Task: estimate the DFT (LDA) result for HgPbTeSe (Pmm2) (remark: doubtful: it includes the strain energy of another functional's geometry).
Answer: energy of mixing from HgPbSe2 and HgPbTe2 in the P-4m2 structure -0.742 meV/atom